Calculations on the (101) surface of Cu<sub>11</sub>Au<sub>7</sub>Si<sub>2</sub> (P1) with DFT-r2SCAN yield a surface energy γ of 1.26 J/m².
With DFT-r2SCAN, we obtain for Sr<sub>3</sub>Hf<sub>2</sub>O<sub>7</sub> (Ccce) a magnetic moment per atom of 0.00 Bohr magnetons per atom.
Calculations on NiAl<sub>6</sub>TiO<sub>12</sub> (R-3) (ion: Cu, by: interstitial, directions: 1) with a search for hops corrected in HSE06 (with a learned potential, which alone relaxed some or all structures) yield a HSE06-calculated migration energy E<sub>m</sub> of Cu_i along the easiest route of 2.39 eV.
Calculations on the (210) surface of La<sub>4</sub>NiBi<sub>2</sub> (I-42d) (spin-unpolarized) with DFT-PBEsol yield a work function Φ of 3.29 eV.
Calculations on Mg<sub>2</sub>ZnBN<sub>3</sub> (P6<sub>3</sub>/mmc) with DFT-r2SCAN yield a theoretical E<sub>g</sub>^dir of 1.25 eV.
With r2SCAN+rVV10, we obtain for Cu2CdSiS4 (C2/m) a magnetic moment per atom of 0.00 Bohr magnetons per atom.
With r2SCAN+rVV10, we obtain for CsAgTeS<sub>3</sub> (P2<sub>1</sub>/c) a shear modulus G of 11 GPa and a Young's modulus E of 29 GPa.
With DFT-HSE06, we obtain for Hg<sub>4</sub>BeSe<sub>5</sub> (I-4) a theoretical E<sub>g</sub>^dir of 0.62 eV.
With DFT-r2SCAN, we obtain for EuCu<sub>18</sub>In<sub>9</sub>Ga<sub>7</sub>HfO<sub>36</sub> (P3m1) (remark: the magnetic order is undecided) a maximum on-site magnetic moment of 6.37 μ_B, a saturation magnetisation μ_0M_s of 0.08 T, a Fermi-level spin polarization magnitude of 75 % and a ferromagnetic stabilization energy relative to the lowest competing magnetic order of 0.0 meV per magnetic atom.
With r2SCAN+rVV10, we obtain for B-Ta<sub>2</sub>O<sub>5</sub> an average surface energy of the equilibrium crystal shape of 1.33 J/m², a percentage of total facet area from the dominant form in the equilibrium morphology of 29 %, a flatness of the Wulff construction of 1, an elongation of the Wulff polyhedron of 1.21, a degree of sphericity of the equilibrium crystal habit of 0.92 and a formation energy E<sub>f</sub> of 5 nm NPs of -3.004 eV per atom.
With a learned potential, on a structure that the potential relaxed and DFT didn't, we obtain for Hf<sub>13</sub>Mo<sub>3</sub>N<sub>16</sub> (R3m) a volume of the MLFF-optimized structure without DFT optimization of 11.28 Å³ per atom, a ΔE<sub>f</sub> with both energy and relaxation from an ML potential instead of DFT of -1.595 eV per atom and an energy relative to competing phases from a machine-learning potential, on a geometry optimized with the potential but not with DFT of 60 meV per atom.
Calculations on Ca<sub>2</sub>W<sub>3</sub>O<sub>8</sub> (Cm) with r2SCAN+U, at 0 K, by one route yield a P<sub>s</sub> of 48.8 μC/cm².